At the ωB97M-V/SMD//B3LYP-D4 level, transition state 1 of the Ge(SiH3)(OH)2-SiH3 + OH⁻ reaction in water (Ge–Si scission, cluster model of SiGe) (2 further explicit waters, etchant at 1 mol/L, associative path; at this point: Ge-O forms and H transfer) shows a Ge–Si(leaving group) Wiberg bond index of 0.94, a q_IAO(central Ge) of 0.87 e, an IAO atomic charge on the departing Si atom of 0.41 e and a Wiberg bond order (WBO) of the forming germanium–oxygen bond of 0.06.
According to r²SCAN on HSE06 geometries, F on O's site next to a vacancy of Y in cubic Y2O3 in Ia-3 (charge -1, spin 1/2, on the Y site with 6 O at a mean 2.28 Å, about C1 symmetry, nucleus: O with 4 Y at 2.27 to 2.37 Å, 2.76 Å from the atom with the most spin) (remark: this charge is never the stable one; in a test radical the isotropic part was over 25% off the all-electron value) has an isotropic part of the ¹⁷O hyperfine tensor of -9.39 MHz and an axial component of the ¹⁷O hyperfine tensor, (A∥ − A_iso)/2 of -10.5 MHz.
At the r²SCAN+rVV10 level, PbTiO3 (perovskite) ((110) film at 0% biaxial strain, space group P1, pseudocubic axes a ≤ b) (remark: this method missed its lab check; the cell is polar, so this may be a frozen ferroelectric's response; r2SCAN+rVV10 missed a lab check of how strain shifts anatase's soft mode) shows an ω_soft (E ∥ a) of 84 1/cm, a wavenumber of the soft transverse optical phonon polarised along b of 56 1/cm, a frequency of the soft mode polarized along c of 56 1/cm, a relative weight of the soft mode in the phonon part of the permittivity (E ∥ a) of 0.65, a proportion of the ionic dielectric response along b arising from the soft phonon of 0.43 and a soft-mode fraction of the ionic dielectric constant along c of 0.90.
At the ωB97X-D3(BJ) level, the gas-phase IrCl3 + AlH(CH3)2 ligand-exchange product complex before dissociation into IrHCl2 and Al(CH3)2Cl (triplet) shows an Ir-Cl bond length (bond that breaks during the reaction) of 2.65 Å, an iridium-chlorine bond order from Mayer analysis for the bond that the reaction breaks of 0.17, an Al-H bond length (bond that breaks during the reaction) of 3.64 Å, an aluminum-hydrogen bond order from Mayer analysis for the bond that the reaction breaks of 0.00, an Ir–H distance (bond formed in the reaction) of 1.55 Å and an iridium-hydrogen bond order from Mayer analysis for the bond that the reaction forms of 0.97.
According to DFT (r2SCAN), an In atom (bonded to 6 O; 3.18 Å from the defect) at an O vacancy (charge +2; the missing O was bonded to 3 In; nearest metals In at 2.3 Å, In at 2.5 Å, In at 2.8 Å, In at 3.2 Å and In at 3.2 Å) in amorphous ternary oxide containing indium and zinc in a mole ratio of 5 to 1 (remark: not checked against measurements; a learned potential made the glass; without the cell's charged background, about 0.2 eV higher per unit of positive charge; with the core hole its sign may differ) has a ΔEB(In 1s, initial state) with respect to the pristine-film In average of -0.29 eV and an initial-state In 1s core-level shift (CLS) from the same atom's binding energy in the pristine structure of 0.01 eV.
At the DFT (r2SCAN) level, Bi on the Si site (Bi_Si) in hafnon (hafnium silicate) shows a shortest Bi–O separation, defect charge -5 of 2.40 Å and an off-centre displacement of the Bi atom at charge -5 of 1.04 Å.
According to harmonic transition-state theory on optB88-vdW//rev-vdW-DF2, the reaction Rh(cod)(Cp)* → Rh(cyclo[CCHCHCHCH])(cod)* + H* on Rh(211) precovered with 7.9 NH per nm² (1.78 nm² cell, cod: 1,5-cyclooctadiene) (remark: the same calculation in rev-vdW-DF2 missed its lab check on clean surfaces' barriers; may be too fast, as any rise to the separated fragments isn't counted) has a log10(k1/s⁻¹), forward step, T = 200 °C of 3.1, a log10(k1/s⁻¹), forward step, T = 300 °C of 4.7, a log10(k1/s⁻¹), forward step, T = 400 °C of 5.9 and a log10 of the reactive sticking probability at 300 °C, assuming no blocking by the layer of -2.8.
At the harmonic transition-state theory on RPBE//rev-vdW-DF2 level, cleavage of Al(CH3)2Cl* into Al(CH3)2* + Cl* on an Al3Ti(110) slab terminated by Al and pre-covered by 3.6 CH3CH(CH3)O per nm² (1.4 nm² cell) (remark: the layer rearranges into a higher form than its reference, and a lower one may exist; an adsorbed state may be short-lived; the saddle has no imaginary mode on a rigid slab; may be too fast, as any rise to the separated fragments isn't counted; the reactant is unbound in this method, so this means little) shows a log10(k1/s⁻¹), forward step, T = 200 °C of 5.4, a log10(k1/s⁻¹), forward step, T = 300 °C of 6.5 and a log10(k1/s⁻¹), forward step, T = 400 °C of 7.4.
At the ωB97X-D3(BJ) level, gaseous MnCp(CO)(SMe2)⁺ (sextet, cation of: carbonyl(cyclopentadienyl)(dimethyl sulfide)manganese) (remark: a ground state's spin is unsure) shows a min. Mn-C distance (centre to ligand) of 2.312 Å, a longest Mn(center)–C(ligand) distance of 2.408 Å, a R_Mn–S of 2.460 Å, a ∠(C–Mn–Cp_cent) of 122 °, a C–Mn–S angle of 99 ° and a Cp(centroid)–Mn–S of 139 °.
At the r²SCAN+rVV10 level, antipolar orthorhombic (Pbca) HfO2 with Y on 12.5% of the cation sites and W on 6.25% of the cation sites (stress-free, one quasi-random Hf26Y4W2O64 cell) (remark: not checked against measurements) shows a relative energy with respect to the ferroelectric Pca2_1 phase of -10.8 meV per formula unit.
According to DFT (r2SCAN), interstitial Sn (Sn_i) in dimolybdenum carbide in No. 60 has a Bader charge on Sn of 0.05 e, a Sn site moment, m(Sn) of 0 μB, a relaxation volume ΔV_rel of 20.8 Å3, a minimum Sn-Mo distance of 2.50 Å and a minimum Sn-C distance of 2.65 Å.
At the r²SCAN with a full core hole level, an O atom (neighbours Ga at 1.86 Å (which has 4 O), Ga at 1.91 Å (4 O), Ga at 1.93 Å (4 O)) in amorphous In-Ga-Zn oxide (In:Ga:Zn = 1:3:2) (defect-free, quenched sample 5, 1 eV broadening, energy scale calibrated to ZnO's measured peak) (remark: such values missed their lab check; a learned potential made the glass) shows an O K-edge absorption onset at a cross section of 0.25 Mb of 533.07 eV, an E_centroid (O K-edge XAS, 528–548 eV) of 538.74 eV, an O K-edge NEXAFS peak position (1st of 3) of 534.9 eV, an energy of the 2nd of 3 maxima in the oxygen K-edge X-ray absorption spectrum of 537.5 eV and a photon energy at the 3rd of 3 O K-edge absorption maxima of 543.9 eV.
According to HSE06-D3//r²SCAN+rVV10, CoCp2 adsorbed on Si(110), with one H on each top Si atom (coverage 0.80 per nm², intact) (remark: not checked against measurements) has an adsorption energy, defined as E(adsorbate/surface) − E(surface) − E(free adsorbate) of -0.44 eV.
At the hybrid DFT (HSE06) level, an O vacancy near the interface of SiO2 on the polar faces of Al0.25Ga0.75N (2.7 Å into the amorphous SiO2 from interface 2, the N face, (000-1), of Al0.25Ga0.75N against SiO2, at a site bonded to 2 Si, Fermi level at the VBM of Al0.25Ga0.75N, against O2 molecules) (remark: one site in one model; not checked against measurements) shows an E^f (q = 0) of 5.71 eV.
According to ωB97M-V//ωB97X-D3(BJ), gaseous V(NtBu)Cl3 (name: (tert-butylimido)trichlorovanadium) (remark: not checked against measurements; the double hybrid and the other functionals disagree) has a VIE of 10.22 eV, an AEA of 3.06 eV and a VDE of the anion of 3.57 eV.
At the CCSD(T)//ωB97X-D3(BJ) level, the gas-phase dissociation SnMe3(GeH3) → SnMe3 + GeH3 (remark: not checked against measurements) shows a bond dissociation energy at 0 K of 2.83 eV.
At the r²SCAN on HSE06 geometries level, Cd on the Ge site (Cd_Ge) in rutile germanium dioxide (charge 0, spin 1, about D2h symmetry, nucleus: Cd with 6 O at 2.04 to 2.06 Å, part of the defect and with the most spin) shows a spin density integrated over the atom's Voronoi cell of 0.320 electrons.
According to r²SCAN+rVV10, antipolar orthorhombic (Pbca) ZrO2 with S on 6.25% of the anion sites (stress-free, Zr32O60S4 cell) has a V per cation of 34.87 Å3.
At the PW6B95-D3(BJ)//ωB97X-D3(BJ) level, the addition reaction W((CH3)3CN)2(N(CH3)2)2 + NH3 → W((CH3)3CNH)((CH3)3CN)(N(CH3)2)2(NH2) in the gas phase (remark: not checked against measurements) shows a Δ‡H at 298 K (singlet PES, referenced to separated reactants) of 83.1 kJ/mol.
At the PBEsol ΔSCF on r²SCAN+rVV10 geometries level, a C atom (in C4H10Ga; bonded to 3 H and C; 1.4 Å above the adsorbate-free surface's top heavy atom) of the adsorbed product of the step O-H* + GaEt3 → O-GaEt2* + C2H6 on (-111)-oriented monoclinic HfO2 after surface hydroxylation (2.3 × 10¹⁴ terminal and 2.3 × 10¹⁴ bridging OH groups/cm²) (coverage 0.76 per nm²) (remark: its lab check passed, but had no case like this; the product may have lower forms) shows a C 1s core-level binding energy (CLBE, from the surface's pre-adsorption vacuum level, aligned to one measured peak) of 289.72 eV.
According to RPBE//r²SCAN+rVV10, the etch step Cl2(g) → Cl (on 1 In and 1 O) + Cl (on 2 In), with the surface's In-O parted (Cl2 breaking its Cl-Cl bond) on In2O3(111) (bixbyite, Ia-3, clean surface) (1.78 nm² cell) (remark: not checked against measurements) has an E_ads of the reactant (negative if bound) of 0.07 eV, an energy of the product state with respect to the non-interacting reactants of -0.35 eV and an energy of the same dissociation from the separated reactants to its lowest product found, which may be bonded otherwise than in the equation of -0.98 eV.
At the r²SCAN-D4/SMD//B3LYP-D4 level, the aqueous Sn(OH)F2-OSn(OH)3 + H3PO4 reaction (Sn–O cleavage, SnO2 cluster model) (3 further explicit waters, etchant at 1 mol/L, a path on which the metal first binds the new group) (remark: this method missed its lab check; no saddle was found, so a constrained structure stands in for it; includes the metal's uptake of water; the metal may hold too few waters; forms with a further bridge, which can be much lower, were left out) shows a ΔG‡(TS2) with respect to the separated reactants for Sn–O bond scission at 25 °C of -118.2 kJ/mol.
According to HSE06 on r²SCAN geometries, a Zn atom (bonded to 5 O; 3.90 Å from the defect) at interstitial H (charge -1; as H on metal; nearest metals In at 1.8 Å, In at 1.9 Å, Zn at 2.9 Å, Zn at 3.0 Å and Zn at 3.2 Å) in amorphous ternary oxide containing indium and zinc in a mole ratio of 1 to 1 (remark: such values missed their lab check; a learned potential made the glass; usually not the lowest form at this charge) has a ⁶⁷Zn quadrupole coupling constant (C_Q) of -21.5 MHz.
At the RPBE//rev-vdW-DF2 level, the elementary step Si2Cl6* → SiCl2SiCl3* + Cl* on CoSi2(111) (Si termination) with N,N'-diisopropylacetamidinate pre-adsorbed at 1.3 per nm² (1.49 nm² cell, iPr-amd: N,N'-diisopropylacetamidinate) shows a transition-state energy relative to the gas-phase reactant of 2.15 eV.